DFT results

Ba2BiTaO6 in P4/mmm by DFT-PBE → volume 16.4 Å³/atom
RbFe11O17 in R3m by PBE+U → volume 13.1 Å³/atom
BaAlSiH in P3m1, +1% biaxial strain in the (10-10) plane by DFT-PBEsol → volume 20.7 Å³/atom
Li4CuAsF3 in P6/mmm, at 4.5 GPa by DFT-PBEsol → volume 11.5 Å³/atom